DFT results

Cr3Se4, sheet, -1% uniaxial strain along a shortest lattice vector by DFT (PBEsol) -> average DOS within approximately ±0.2 eV of the Fermi level 0.459 states/eV per atom, spin polarisation of the electronic states near the Fermi level 91.03 %, maximum spin magnetic moment on a single atom 3.280 μB, strain energy 0.567 meV/atom, in-plane uniaxial stress (+ tensile, − compressive) -1.058 N/m
HgZnSe2 (P3m1), -1.2% uniaxial strain along [1-100] by Stillinger-Weber (force field) -> average volume per atom 25.2 A^3/atom
FePtNi2 (Pmmm), biaxial ε∥ = +1.2%, (001) plane by DFT (LDA) -> net magnetic moment μ 1.03 Bohr magnetons per atom
ReWS2Se2 (P3m1), pressure: 3 GPa by rev-vdW-DF2 -> average DOS within approximately ±0.2 eV of the Fermi level 0.435 states/eV per atom